Relaxed structures from a DFT study of Mg on Ga's site next to interstitial Ga in Ga2O3 (C2/m)

They can include metastable forms and reference structures, such as a clean host or a free molecule. Learned potentials proposed many of the starting structures, and made any amorphous part.

A periodic cell (Ga68MgO102, charge +2), relaxed in HSE06:
171
Lattice="-3.3664 -4.563 -11.2802 -1.3865 -12.168 5.6401 -10.8923 6.084 -5.6401" pbc="T T T"
Ga -13.643 1.515 -15.325
Ga -13.571 -1.523 -15.22
O -13.102 -4.557 -13.473
O -13.045 1.636 -13.542
O -13.109 -1.482 -13.449
Ga -10.194 -3.032 -12.93
Ga -10.175 0.039 -12.937
O -9.217 -4.563 -12.658
O -9.212 -1.501 -12.661
Ga -13.441 -6.086 -12.335
Ga -13.419 -3.039 -12.311
Ga -13.444 0 -12.264
O -11.546 -6.087 -11.653
O -5.415 -4.567 -11.658
O -11.542 -3.025 -11.633
O -11.535 0.069 -11.641
O -13.612 -7.603 -10.93
O -7.475 -6.096 -10.941
O -13.588 -4.568 -10.905
O -7.483 -3.04 -10.941
O -13.581 -1.506 -10.894
Ga -11.66 -10.665 -10.276
Ga -11.678 -7.577 -10.294
Ga -5.601 -6.099 -10.255
Ga -11.708 -4.565 -10.221
Ga -5.621 -3.036 -10.249
Ga -11.693 -1.538 -10.215
Ga -11.757 1.479 -10.173
O -9.749 1.631 -9.979
O -9.784 -7.592 -9.919
O -3.683 -6.099 -9.904
O -9.8 -4.545 -9.913
O -9.786 -1.491 -9.921
Ga -8.812 -9.114 -9.602
Ga -8.806 -6.061 -9.643
Ga -8.809 -3.024 -9.623
Ga -8.796 0.031 -9.644
O -12 -9.12 -9.156
O -12.037 -12.134 -9.064
O -5.909 -7.603 -9.064
O -12.041 -6.106 -9.079
O -5.973 -4.584 -9.134
O -12.048 -3.047 -9.067
O -5.994 -1.488 -9.124
O -12.048 3.043 -9.098
O -12.001 -0.016 -9.046
O -8.291 -12.208 -7.885
Ga -13.197 -9.115 -7.867
O -8.293 -6.03 -7.879
O -8.385 0.036 -7.854
O -8.291 -9.119 -7.842
O -8.347 -3.026 -7.849
Ga -5.582 -4.587 -7.355
Ga -5.459 -13.682 -7.306
Ga -5.42 -10.632 -7.296
Ga -5.406 -7.589 -7.303
Ga -11.568 -6.12 -7.31
Ga -11.593 -3.057 -7.293
Ga -5.578 -1.489 -7.348
Ga -11.578 -0.003 -7.259
Ga -11.611 3.045 -7.294
O -4.694 -3.038 -7.126
O -4.466 -12.165 -6.988
O -10.509 -10.645 -7.037
O -4.439 -9.112 -6.987
O -10.503 -7.591 -7.037
O -4.453 -6.031 -7.037
O -10.605 -4.582 -7.02
O -10.608 -1.534 -6.997
O -10.597 1.538 -7.032
O -10.602 4.556 -7.033
Ga -8.596 -10.705 -6.772
Ga -8.586 -7.535 -6.765
Ga -8.687 -13.706 -6.704
Ga -8.708 -4.54 -6.68
Ga -8.709 -1.512 -6.691
Ga -8.7 1.496 -6.59
Mg -2.996 -3.05 -6.377
Ga -10.912 -9.117 -6.121
O -6.802 -13.679 -6.013
O -6.79 -10.607 -5.997
O -12.801 -9.12 -6.042
O -6.778 -7.63 -6.002
O -12.927 -6.151 -6.015
O -6.836 -4.588 -5.99
O -6.85 -1.486 -5.998
O -6.788 1.505 -5.978
O -8.847 -12.149 -5.308
O -9.018 -9.122 -5.307
O -8.844 -6.097 -5.285
O -8.86 -3.045 -5.28
O -8.876 0.013 -5.26
O -2.727 -4.635 -5.214
O -2.729 -1.454 -5.233
O -8.853 3.056 -5.217
Ga -6.992 -12.153 -4.603
Ga -6.885 -9.125 -4.601
Ga -13.15 -7.568 -4.551
Ga -6.981 -6.086 -4.581
Ga -6.965 -3.043 -4.61
Ga -6.968 0.007 -4.58
Ga -6.958 3.045 -4.558
O -5.096 -15.202 -4.293
O -5.078 -12.139 -4.253
O -11.139 -7.721 -4.342
O -5.068 -6.122 -4.268
O -11.175 -4.592 -4.286
O -5.012 -3.05 -4.34
O -11.186 -1.529 -4.258
O -5.057 0.014 -4.278
O -11.189 1.525 -4.255
O -5.01 -9.135 -4.248
Ga -4.127 -13.668 -4.072
Ga -4.024 -10.656 -3.963
Ga -4.033 -7.609 -3.959
Ga -10.197 -6.118 -4.006
Ga -10.201 -3.056 -3.987
Ga -10.215 -0.003 -3.959
Ga -4.107 -4.602 -3.934
Ga -4.098 -1.499 -3.942
Ga -10.039 -9.129 -3.728
O -7.345 -10.612 -3.443
O -7.343 -7.643 -3.448
O -7.282 -4.562 -3.44
O -7.279 -1.53 -3.443
O -7.308 1.526 -3.417
O -3.54 -13.789 -2.278
O -3.586 -10.685 -2.186
O -3.575 -7.613 -2.193
O -9.769 -6.118 -2.221
O -3.6 -4.578 -2.187
O -9.736 -3.042 -2.216
O -3.592 -1.535 -2.199
O -3.593 1.509 -2.216
O -9.649 -9.122 -2.029
Ga -6.845 -10.656 -1.658
Ga -6.847 -7.623 -1.667
Ga -6.827 -4.574 -1.667
Ga -6.833 -1.522 -1.668
O -5.851 -12.2 -1.42
O -5.847 -9.139 -1.383
O -5.851 -6.105 -1.39
O -11.986 -4.552 -1.366
O -5.848 -3.048 -1.391
Ga -10.071 -4.561 -1.077
Ga -3.939 -0.006 -1.056
Ga -3.948 -12.166 -1.003
Ga -3.928 -9.135 -1.046
Ga -10.093 -7.574 -0.958
Ga -3.937 -6.097 -1.025
Ga -3.948 -3.054 -1.03
O -2.04 -9.148 -0.359
O -8.184 -4.571 -0.389
O -2.052 -3.048 -0.362
O -8.173 -7.586 -0.343
O -2.039 -6.084 -0.344
O -4.09 -10.658 0.366
O -4.084 -7.615 0.354
O -10.257 -6.075 0.365
O -4.1 -4.569 0.374
Ga -2.193 -10.631 1.045
Ga -2.202 -7.603 1.056
Ga -2.215 -4.566 1.062
O -6.432 -9.123 1.363
O -6.405 -6.08 1.366
Ga -5.432 -7.611 1.634
Ga -5.446 -10.643 1.656
O -2.498 -12.154 2.212
O -2.532 -9.128 2.201
O -2.537 -6.085 2.221
Ga -2.078 -12.157 3.996

A periodic cell (Ga68MgO102), relaxed in HSE06:
171
Lattice="-3.3664 -4.563 -11.2802 -1.3865 -12.168 5.6401 -10.8923 6.084 -5.6401" pbc="T T T"
Ga -13.555 1.511 -15.232
O -13.12 -4.539 -13.559
O -13.112 -1.506 -13.49
O -13.103 1.548 -13.461
Ga -10.183 -3.029 -12.972
Ga -10.2 0.026 -12.933
O -9.205 -4.548 -12.658
O -9.22 -1.502 -12.656
Ga -13.424 -6.078 -12.424
Ga -13.471 -3.038 -12.381
Ga -13.43 0.007 -12.312
O -11.54 -6.078 -11.854
O -11.546 -3.026 -11.696
O -5.448 -4.575 -11.564
O -11.545 0.005 -11.641
O -13.653 -7.662 -11.014
O -13.656 -4.501 -11.038
O -7.48 -6.091 -10.889
O -7.484 -3.042 -10.911
O -13.599 -1.52 -10.917
Ga -11.673 -7.654 -10.398
Ga -11.675 -4.509 -10.422
Ga -11.719 -10.643 -10.205
Ga -5.604 -6.081 -10.189
Ga -5.619 -3.059 -10.211
Ga -11.72 -1.517 -10.228
Ga -11.698 1.526 -10.239
O -9.802 -7.6 -9.902
O -3.677 -6.077 -9.879
O -9.807 -4.564 -9.911
O -9.805 -1.519 -9.922
O -9.792 1.527 -9.913
Ga -8.808 -9.119 -9.615
O -12.19 -6.077 -9.584
Ga -8.825 -6.08 -9.595
Ga -8.823 -3.04 -9.619
Ga -8.815 -0.001 -9.627
O -12.068 -12.157 -9.06
O -12.021 -9.082 -9.085
O -5.925 -7.607 -9.061
O -12.022 -3.079 -9.11
O -5.935 -1.527 -9.105
O -12.05 0.001 -9.08
O -5.936 -4.563 -9.027
O -12.037 3.008 -9.022
Ga -13.161 -6.063 -8.081
O -8.314 -9.13 -7.851
O -8.312 -3.027 -7.863
O -8.342 -0.002 -7.86
O -8.351 -12.161 -7.85
O -8.329 -6.082 -7.831
Ga -5.45 -13.681 -7.28
Ga -5.467 -10.647 -7.329
Ga -11.579 -9.072 -7.299
Ga -5.451 -7.587 -7.295
Ga -5.404 -4.542 -7.28
Ga -11.58 -3.09 -7.323
Ga -5.493 -1.522 -7.332
Ga -11.589 -0.024 -7.309
Ga -11.579 3.019 -7.247
O -4.459 -12.158 -7.048
O -10.602 -10.618 -7.024
O -4.49 -9.118 -7.041
O -4.449 -6.078 -6.994
O -4.426 -3.004 -7.035
O -10.6 -1.545 -7.047
O -10.597 1.494 -7.003
O -10.491 -7.65 -6.853
O -10.474 -4.496 -6.863
O -10.594 4.542 -6.947
Ga -8.696 -13.678 -6.684
Ga -8.691 -10.64 -6.692
Ga -8.615 -7.616 -6.676
Ga -11.407 -6.066 -6.711
Ga -8.596 -4.538 -6.689
Ga -8.692 -1.523 -6.698
Ga -8.688 1.511 -6.693
Ga -2.524 -3.026 -6.635
O -6.808 -13.695 -6.008
O -6.796 -10.652 -6.02
O -12.933 -9.114 -6.006
O -6.783 -7.592 -5.987
O -6.762 -4.557 -5.994
O -6.806 -1.528 -6.023
O -6.81 1.537 -6.005
O -12.958 -6.1 -5.564
O -8.864 -12.169 -5.29
O -8.827 -9.149 -5.255
O -2.703 -4.574 -5.262
O -8.817 -3.019 -5.271
O -8.85 0.002 -5.306
O -8.856 3.045 -5.262
O -8.831 -6.082 -5.233
O -2.741 -1.638 -5.195
Ga -6.986 -12.171 -4.616
Ga -6.979 -9.125 -4.583
Ga -6.952 -6.088 -4.562
Ga -6.957 -3.041 -4.603
Ga -6.941 0.01 -4.642
Ga -6.97 3.056 -4.587
Ga -13.151 -7.59 -4.403
O -5.084 -15.251 -4.264
O -5.07 -12.178 -4.345
O -5.074 -9.093 -4.291
O -5.04 -6.087 -4.254
O -5.059 -3.071 -4.261
O -11.182 -1.535 -4.319
O -5.016 0.005 -4.29
O -11.196 1.531 -4.292
O -11.178 -7.596 -4.169
O -11.188 -4.602 -4.203
Ga -4.12 -13.726 -4.097
Ga -4.124 -10.624 -4.125
Ga -10.184 -9.123 -3.972
Ga -4.044 -7.603 -3.978
Ga -4.044 -4.571 -3.967
Ga -10.202 -3.064 -4.029
Ga -10.212 0 -4.039
Ga -10.211 3.048 -3.982
Ga -10.145 -6.094 -3.903
Ga -4.096 -1.55 -3.934
O -7.309 -10.648 -3.459
O -7.245 -1.503 -3.493
O -7.276 1.518 -3.457
O -7.301 -7.609 -3.411
O -7.299 -4.564 -3.432
O -3.549 -13.596 -2.316
O -3.568 -10.731 -2.336
O -9.751 -3.062 -2.258
O -9.731 -9.133 -2.19
O -3.597 -7.636 -2.205
O -3.593 -4.573 -2.193
O -3.639 -1.534 -2.167
O -3.624 1.531 -2.179
O -9.709 -6.095 -2.142
Ga -6.877 -10.647 -1.683
Ga -6.816 -4.577 -1.673
Ga -6.776 -1.52 -1.742
Ga -6.82 -7.626 -1.64
O -5.958 -12.169 -1.409
O -5.824 -9.158 -1.397
O -5.839 -6.099 -1.368
O -5.839 -3.056 -1.372
O -12.007 -4.568 -1.345
Ga -10.096 -4.556 -1.065
Ga -3.915 -9.147 -1.018
Ga -10.064 -7.622 -1.011
Ga -3.925 -6.101 -1.049
Ga -3.936 -3.056 -1.018
Ga -3.943 0 -1.025
Mg -4.178 -12.178 -0.718
O -2.046 -9.142 -0.395
O -2.042 -6.091 -0.379
O -8.171 -4.574 -0.387
O -8.171 -7.613 -0.346
O -2.051 -3.043 -0.342
O -4.128 -10.541 0.432
O -4.096 -7.597 0.359
O -10.232 -6.088 0.397
O -4.099 -4.566 0.368
Ga -2.196 -7.62 1.012
Ga -2.215 -4.564 1.049
Ga -2.271 -10.693 1.234
O -6.453 -9.093 1.378
O -6.434 -6.072 1.371
Ga -5.482 -10.61 1.699
Ga -5.438 -7.589 1.657
O -2.535 -9.107 2.226
O -2.54 -6.096 2.177
O -2.703 -12.185 2.431
Ga -2.089 -12.187 4.125

A periodic cell (Ga68MgO102, charge +2), relaxed in DD-r2SCAN (26.5% exact exchange):
171
Lattice="-3.3153 -4.5262 -11.2031 -1.3831 -12.0698 5.6015 -10.7797 6.0349 -5.6015" pbc="T T T"
Ga -13.487 1.502 -15.224
Ga -13.413 -1.512 -15.12
O -12.892 1.62 -13.452
O -12.948 -4.519 -13.386
O -12.954 -1.468 -13.363
Ga -10.059 0.041 -12.855
Ga -10.08 -3.007 -12.847
O -9.106 -4.527 -12.581
O -9.101 -1.489 -12.584
Ga -13.291 -6.035 -12.255
Ga -13.269 -3.012 -12.231
Ga -13.294 0.005 -12.189
O -11.415 -6.036 -11.575
O -5.341 -4.53 -11.579
O -11.41 -2.999 -11.556
O -11.402 0.071 -11.563
O -13.467 -7.541 -10.86
O -7.388 -6.046 -10.877
O -7.397 -3.015 -10.876
O -13.445 -4.529 -10.84
O -13.438 -1.492 -10.83
Ga -11.532 -10.577 -10.21
Ga -11.55 -7.515 -10.229
Ga -5.533 -6.05 -10.191
Ga -11.582 -4.527 -10.158
Ga -5.553 -3.011 -10.184
Ga -11.567 -1.523 -10.153
Ga -11.629 1.47 -10.11
O -9.674 -7.528 -9.857
O -9.677 -1.476 -9.858
O -9.631 1.63 -9.918
O -3.635 -6.051 -9.839
O -9.692 -4.506 -9.85
Ga -8.701 -6.009 -9.585
Ga -8.704 -2.997 -9.563
Ga -8.693 0.034 -9.584
Ga -8.709 -9.039 -9.544
O -11.871 -9.045 -9.1
O -5.91 -4.546 -9.077
O -5.931 -1.474 -9.068
O -11.914 -12.035 -9.007
O -5.848 -7.542 -9.007
O -11.918 -6.056 -9.022
O -11.926 -3.021 -9.011
O -11.873 -0.013 -8.99
O -11.923 3.019 -9.039
O -8.196 -12.11 -7.839
Ga -13.051 -9.041 -7.814
O -8.192 -9.045 -7.796
O -8.198 -5.98 -7.832
O -8.246 -3.001 -7.801
O -8.287 0.038 -7.807
Ga -5.36 -10.546 -7.252
Ga -5.348 -7.527 -7.258
Ga -11.449 -6.072 -7.267
Ga -5.521 -4.55 -7.311
Ga -11.476 -3.032 -7.251
Ga -5.517 -1.475 -7.304
Ga -11.46 -0.003 -7.215
Ga -11.493 3.021 -7.25
O -4.635 -3.013 -7.084
O -10.403 -10.551 -6.993
O -10.398 -7.538 -6.992
O -4.397 -5.981 -6.997
O -10.492 -4.545 -6.981
O -10.494 -1.522 -6.957
O -10.482 1.527 -6.991
O -10.487 4.519 -6.99
O -4.41 -12.067 -6.948
O -4.383 -9.037 -6.948
Ga -8.592 -13.595 -6.664
Ga -8.503 -10.618 -6.736
Ga -8.495 -7.475 -6.728
Ga -8.614 -4.503 -6.64
Ga -8.614 -1.499 -6.65
Ga -8.606 1.485 -6.548
Mg -2.946 -3.024 -6.342
Ga -10.802 -9.044 -6.058
O -6.725 -13.568 -5.974
O -6.714 -10.523 -5.961
O -12.68 -9.046 -6
O -6.703 -7.565 -5.965
O -12.79 -6.102 -5.976
O -6.759 -4.551 -5.951
O -6.772 -1.474 -5.959
O -6.712 1.493 -5.938
O -8.76 -12.048 -5.284
O -8.906 -9.047 -5.276
O -8.757 -6.049 -5.26
O -8.771 -3.02 -5.254
O -2.694 -4.6 -5.185
O -2.696 -1.439 -5.204
O -8.786 0.011 -5.233
O -8.763 3.032 -5.188
Ga -6.921 -12.052 -4.579
Ga -6.824 -9.05 -4.583
Ga -6.911 -6.037 -4.557
Ga -6.894 -3.018 -4.585
Ga -6.897 0.006 -4.553
Ga -13.018 -7.508 -4.526
Ga -6.886 3.02 -4.533
O -5.043 -15.078 -4.263
O -11.019 -7.669 -4.319
O -11.064 -4.556 -4.26
O -4.964 -3.025 -4.31
O -5.005 0.013 -4.25
O -5.029 -12.037 -4.227
O -4.964 -9.059 -4.224
O -5.018 -6.073 -4.241
O -11.076 -1.518 -4.232
O -11.079 1.512 -4.228
Ga -4.081 -13.554 -4.048
Ga -10.091 -6.07 -3.983
Ga -10.093 -3.032 -3.964
Ga -3.978 -10.566 -3.942
Ga -3.986 -7.548 -3.94
Ga -4.06 -4.565 -3.914
Ga -4.049 -1.488 -3.922
Ga -10.108 -0.004 -3.937
Ga -9.904 -9.054 -3.702
O -7.286 -10.524 -3.425
O -7.284 -7.581 -3.429
O -7.22 -4.526 -3.422
O -7.216 -1.518 -3.424
O -7.243 1.514 -3.398
O -3.497 -13.673 -2.267
O -3.54 -10.598 -2.179
O -3.529 -7.551 -2.186
O -9.668 -6.069 -2.21
O -3.554 -4.541 -2.181
O -9.634 -3.017 -2.205
O -3.544 -1.523 -2.192
O -3.546 1.496 -2.208
O -9.543 -9.047 -2.012
Ga -6.785 -10.569 -1.653
Ga -6.787 -7.562 -1.663
Ga -6.765 -4.537 -1.664
Ga -6.771 -1.51 -1.663
O -5.792 -12.1 -1.419
O -5.789 -9.065 -1.383
O -5.792 -6.057 -1.39
O -11.869 -4.514 -1.362
O -5.789 -3.024 -1.391
Ga -9.973 -4.524 -1.073
Ga -3.897 -0.007 -1.055
Ga -3.908 -12.07 -1.006
Ga -3.888 -9.061 -1.046
Ga -9.995 -7.512 -0.952
Ga -3.896 -6.048 -1.026
Ga -3.907 -3.03 -1.031
O -2.018 -9.074 -0.36
O -8.104 -4.534 -0.39
O -2.029 -3.024 -0.361
O -8.093 -7.523 -0.342
O -2.017 -6.035 -0.345
O -4.049 -7.555 0.341
O -4.053 -10.574 0.353
O -10.163 -6.024 0.359
O -4.065 -4.532 0.36
Ga -2.176 -10.546 1.03
Ga -2.185 -7.542 1.041
Ga -2.199 -4.53 1.048
O -6.375 -9.051 1.35
O -6.347 -6.032 1.353
Ga -5.392 -10.558 1.638
Ga -5.379 -7.551 1.615
O -2.479 -12.057 2.192
O -2.52 -9.055 2.18
O -2.526 -6.037 2.2
Ga -2.084 -9.045 3.94
Ga -2.069 -12.058 3.963

A periodic cell (Ga68MgO102), relaxed in DD-r2SCAN (26.5% exact exchange):
171
Lattice="-3.3153 -4.5262 -11.2031 -1.3831 -12.0698 5.6015 -10.7797 6.0349 -5.6015" pbc="T T T"
Ga -13.397 1.498 -15.135
O -12.967 -4.5 -13.473
O -12.958 -1.49 -13.407
O -12.948 1.538 -13.377
Ga -10.071 -3.002 -12.889
Ga -10.087 0.028 -12.852
O -9.096 -4.508 -12.577
O -9.11 -1.487 -12.578
Ga -13.277 -6.028 -12.344
Ga -13.323 -3.009 -12.305
Ga -13.281 0.011 -12.235
O -11.41 -6.028 -11.776
O -11.416 -2.997 -11.618
O -11.414 0.007 -11.564
O -5.376 -4.538 -11.49
O -13.514 -7.607 -10.952
O -13.516 -4.456 -10.976
O -13.455 -1.505 -10.854
O -7.397 -6.041 -10.823
O -7.4 -3.017 -10.845
Ga -11.555 -4.472 -10.357
Ga -11.553 -7.59 -10.334
Ga -11.595 -1.504 -10.167
Ga -11.574 1.514 -10.176
Ga -11.594 -10.555 -10.144
Ga -5.537 -6.032 -10.127
Ga -5.551 -3.033 -10.148
O -9.7 -1.507 -9.856
O -9.702 -7.536 -9.835
O -3.63 -6.028 -9.817
O -9.707 -4.529 -9.843
O -9.685 1.514 -9.849
Ga -8.707 -9.043 -9.554
Ga -8.723 -3.016 -9.558
Ga -8.712 -0.001 -9.566
O -12.104 -6.027 -9.547
Ga -8.723 -6.03 -9.534
O -11.905 -3.054 -9.052
O -11.948 -12.056 -9.004
O -11.903 -9.005 -9.028
O -5.864 -7.545 -9.006
O -5.875 -4.526 -8.972
O -5.871 -1.513 -9.047
O -11.931 0 -9.024
O -11.918 2.982 -8.966
Ga -13.019 -6.015 -8.031
O -8.252 -12.061 -7.801
O -8.216 -9.054 -7.803
O -8.231 -6.033 -7.783
O -8.214 -3.003 -7.815
O -8.242 -0.001 -7.812
Ga -5.409 -10.56 -7.286
Ga -11.46 -8.996 -7.255
Ga -5.394 -7.523 -7.252
Ga -11.462 -3.066 -7.278
Ga -5.433 -1.509 -7.287
Ga -11.474 -0.024 -7.266
Ga -5.392 -13.57 -7.237
Ga -5.346 -4.504 -7.237
Ga -11.464 2.994 -7.205
O -4.405 -12.059 -7.007
O -10.488 -10.531 -6.985
O -4.435 -9.041 -7.004
O -4.394 -6.028 -6.957
O -4.372 -2.979 -6.995
O -10.487 -1.532 -7.007
O -10.484 1.482 -6.964
O -10.482 4.505 -6.91
O -10.378 -7.59 -6.805
O -10.361 -4.455 -6.816
Ga -8.596 -10.553 -6.65
Ga -11.288 -6.017 -6.671
Ga -8.597 -1.51 -6.656
Ga -8.594 1.5 -6.652
Ga -8.602 -13.566 -6.642
Ga -8.52 -7.554 -6.634
Ga -8.501 -4.501 -6.646
Ga -2.488 -2.995 -6.601
O -6.731 -13.585 -5.968
O -6.719 -10.565 -5.979
O -12.798 -9.036 -5.966
O -6.685 -4.521 -5.955
O -6.728 -1.515 -5.983
O -6.734 1.527 -5.965
O -6.705 -7.529 -5.947
O -12.825 -6.05 -5.531
O -8.775 -12.069 -5.263
O -8.76 0.003 -5.278
O -8.736 -9.075 -5.227
O -8.742 -6.032 -5.206
O -2.671 -4.535 -5.237
O -8.727 -2.993 -5.243
O -2.709 -1.626 -5.168
O -8.768 3.02 -5.236
Ga -6.913 -12.071 -4.588
Ga -6.906 -9.049 -4.557
Ga -6.885 -3.015 -4.575
Ga -6.872 0.011 -4.615
Ga -6.9 3.033 -4.562
Ga -6.878 -6.037 -4.538
Ga -13.022 -7.531 -4.384
O -5.014 -12.078 -4.316
O -5.021 -9.017 -4.263
O -11.074 -1.522 -4.293
O -4.967 0.006 -4.26
O -11.087 1.519 -4.266
O -5.033 -15.129 -4.239
O -4.986 -6.035 -4.228
O -11.08 -4.565 -4.174
O -5.006 -3.045 -4.233
Ga -4.072 -13.617 -4.075
Ga -4.074 -10.536 -4.102
O -11.07 -7.535 -4.142
Ga -10.078 -9.05 -3.951
Ga -3.994 -7.538 -3.957
Ga -10.097 -3.039 -4.008
Ga -10.106 0 -4.017
Ga -10.105 3.024 -3.962
Ga -10.04 -6.045 -3.882
Ga -3.992 -4.531 -3.946
Ga -4.046 -1.534 -3.913
O -7.18 -1.489 -3.472
O -7.241 -10.561 -3.44
O -7.235 -7.545 -3.393
O -7.232 -4.525 -3.414
O -7.212 1.508 -3.438
O -3.51 -13.487 -2.304
O -3.529 -10.643 -2.322
O -9.65 -3.037 -2.25
O -9.628 -9.06 -2.182
O -3.551 -7.574 -2.196
O -3.548 -4.535 -2.184
O -3.596 -1.521 -2.158
O -3.58 1.521 -2.169
O -9.605 -6.047 -2.136
Ga -6.814 -10.559 -1.676
Ga -6.755 -4.54 -1.667
Ga -6.711 -1.506 -1.735
Ga -6.76 -7.563 -1.635
O -5.899 -12.07 -1.405
O -5.767 -9.081 -1.395
O -5.781 -6.049 -1.367
O -5.781 -3.032 -1.368
O -11.892 -4.533 -1.348
Ga -10 -4.521 -1.066
Ga -3.876 -9.076 -1.021
Ga -9.967 -7.56 -1.012
Ga -3.887 -6.051 -1.047
Ga -3.897 -3.031 -1.016
Ga -3.903 0.002 -1.024
Mg -4.129 -12.078 -0.72
O -2.024 -9.071 -0.393
O -2.021 -6.04 -0.378
O -8.093 -4.538 -0.387
O -8.092 -7.551 -0.346
O -2.03 -3.017 -0.342
O -4.061 -7.535 0.347
O -4.093 -10.451 0.422
O -10.141 -6.039 0.382
O -4.067 -4.528 0.357
Ga -2.182 -7.559 1
Ga -2.2 -4.527 1.036
Ga -2.254 -10.603 1.216
O -6.398 -9.018 1.367
O -6.379 -6.022 1.359
Ga -5.385 -7.526 1.64
Ga -5.43 -10.523 1.683
O -2.525 -9.031 2.206
O -2.53 -6.046 2.157
O -2.691 -12.088 2.404
Ga -2.083 -12.09 4.087

A periodic cell (Ga68MgO102), relaxed in r2SCAN:
171
Lattice="-3.3555 -4.5596 -11.2827 -1.3864 -12.1589 5.6413 -10.8701 6.0794 -5.6413" pbc="T T T"
Ga -13.52 1.51 -15.24
O -13.075 -4.535 -13.563
O -13.066 -1.504 -13.5
O -13.057 1.548 -13.471
Ga -10.166 -3.025 -12.983
Ga -10.183 0.027 -12.946
O -9.182 -4.544 -12.671
O -9.198 -1.5 -12.67
Ga -13.396 -6.073 -12.429
Ga -13.439 -3.033 -12.389
Ga -13.4 0.009 -12.323
O -11.512 -6.074 -11.85
O -11.518 -3.019 -11.698
O -5.431 -4.571 -11.571
O -11.518 0.006 -11.644
O -13.623 -7.648 -11.022
O -13.625 -4.503 -11.044
O -7.466 -6.085 -10.904
O -7.47 -3.038 -10.926
O -13.574 -1.519 -10.933
Ga -11.647 -7.645 -10.405
Ga -11.649 -4.506 -10.426
Ga -11.695 -10.634 -10.215
Ga -5.591 -6.077 -10.198
Ga -5.607 -3.056 -10.22
Ga -11.696 -1.515 -10.237
Ga -11.676 1.526 -10.247
O -9.78 -7.596 -9.907
O -3.669 -6.072 -9.884
O -9.785 -4.558 -9.915
O -9.786 -1.516 -9.924
O -9.773 1.528 -9.918
Ga -8.782 -9.113 -9.62
O -12.146 -6.072 -9.569
Ga -8.802 -6.075 -9.601
Ga -8.798 -3.035 -9.623
Ga -8.792 0.001 -9.631
O -12.063 -12.146 -9.069
O -12.015 -9.074 -9.095
O -5.927 -7.602 -9.07
O -12.016 -3.075 -9.118
O -5.94 -1.525 -9.113
O -12.044 0.001 -9.089
O -5.94 -4.559 -9.037
O -12.03 3.005 -9.031
Ga -13.135 -6.059 -8.077
O -8.317 -12.152 -7.857
O -8.277 -9.125 -7.859
O -8.275 -3.021 -7.87
O -8.308 0 -7.866
O -8.292 -6.078 -7.841
Ga -5.443 -13.669 -7.289
Ga -5.461 -10.638 -7.338
Ga -11.563 -9.066 -7.311
Ga -5.442 -7.581 -7.306
Ga -5.398 -4.538 -7.292
Ga -11.564 -3.086 -7.333
Ga -5.49 -1.521 -7.342
Ga -11.572 -0.023 -7.32
Ga -11.561 3.018 -7.258
O -4.447 -12.147 -7.058
O -4.476 -9.111 -7.05
O -10.578 -1.543 -7.058
O -10.58 -10.609 -7.037
O -4.437 -6.073 -7.007
O -4.418 -3.001 -7.047
O -10.575 1.495 -7.016
O -10.571 4.541 -6.964
O -10.468 -7.645 -6.877
O -10.451 -4.491 -6.887
Ga -8.678 -13.668 -6.691
Ga -8.673 -10.632 -6.7
Ga -8.594 -7.611 -6.687
Ga -11.379 -6.062 -6.715
Ga -8.575 -4.534 -6.698
Ga -8.674 -1.52 -6.704
Ga -8.67 1.513 -6.701
Ga -2.52 -3.021 -6.646
O -6.791 -13.685 -6.009
O -6.779 -10.643 -6.019
O -12.906 -9.1 -6.006
O -6.764 -7.585 -5.988
O -6.744 -4.555 -5.995
O -6.79 -1.527 -6.022
O -6.796 1.539 -6.005
O -12.939 -6.094 -5.58
O -8.851 -12.157 -5.303
O -8.814 -9.139 -5.271
O -8.819 -6.076 -5.252
O -2.7 -4.568 -5.276
O -8.805 -3.018 -5.284
O -8.837 0.003 -5.317
O -8.844 3.043 -5.276
O -2.741 -1.635 -5.207
Ga -6.975 -12.16 -4.62
Ga -6.968 -9.116 -4.59
Ga -6.939 -6.082 -4.571
Ga -6.947 -3.037 -4.608
Ga -6.932 0.01 -4.646
Ga -6.961 3.054 -4.593
Ga -13.131 -7.586 -4.414
O -5.077 -15.24 -4.267
O -5.062 -12.167 -4.345
O -5.066 -9.084 -4.291
O -5.031 -6.081 -4.256
O -5.053 -3.069 -4.261
O -11.163 -1.533 -4.319
O -5.013 0.005 -4.291
O -11.177 1.53 -4.293
O -11.162 -7.589 -4.18
O -11.171 -4.598 -4.212
Ga -4.11 -13.716 -4.101
Ga -4.113 -10.614 -4.126
Ga -10.162 -9.114 -3.978
Ga -4.03 -7.595 -3.982
Ga -4.031 -4.566 -3.971
Ga -10.18 -3.062 -4.032
Ga -10.188 0 -4.039
Ga -10.188 3.046 -3.986
Ga -10.123 -6.088 -3.911
Ga -4.086 -1.548 -3.937
O -7.315 -10.638 -3.466
O -7.255 -1.501 -3.496
O -7.283 1.518 -3.462
O -7.306 -7.6 -3.419
O -7.305 -4.56 -3.44
O -3.544 -13.588 -2.315
O -3.562 -10.72 -2.334
O -9.719 -3.059 -2.263
O -9.698 -9.125 -2.199
O -3.572 -7.629 -2.211
O -9.675 -6.09 -2.153
O -3.569 -4.568 -2.2
O -3.616 -1.533 -2.174
O -3.602 1.531 -2.185
Ga -6.874 -10.636 -1.692
Ga -6.816 -7.618 -1.65
Ga -6.809 -4.573 -1.683
Ga -6.769 -1.518 -1.749
O -5.952 -12.159 -1.422
O -5.816 -9.148 -1.408
O -5.827 -6.094 -1.38
O -11.982 -4.562 -1.357
O -5.827 -3.054 -1.382
Ga -3.918 -6.095 -1.056
Ga -10.076 -4.553 -1.071
Ga -3.911 -9.139 -1.025
Ga -10.046 -7.614 -1.021
Ga -3.929 -3.053 -1.025
Ga -3.935 0 -1.033
Mg -4.175 -12.167 -0.726
O -2.041 -9.142 -0.391
O -2.036 -6.086 -0.378
O -8.155 -4.572 -0.389
O -8.156 -7.605 -0.347
O -2.045 -3.039 -0.342
O -4.093 -7.592 0.348
O -4.129 -10.531 0.422
O -10.22 -6.08 0.381
O -4.095 -4.564 0.356
Ga -2.196 -7.613 1.009
Ga -2.213 -4.561 1.044
Ga -2.273 -10.678 1.223
O -6.448 -9.085 1.378
O -6.426 -6.068 1.369
Ga -5.473 -10.601 1.698
Ga -5.425 -7.583 1.654
O -2.549 -9.096 2.222
O -2.554 -6.091 2.173
O -2.713 -12.174 2.419
Ga -2.092 -12.176 4.112
